Calculated properties

We ran RPA@r2SCAN on Ta2ZnC (#166) and found that its ΔEf is -0.42 eV atom⁻¹.

When C9H7As3 (#2) is calculated with LDA (remark: doubtful: it includes the strain energy of another functional's geometry), the ΔEf is 0.41 eV atom⁻¹.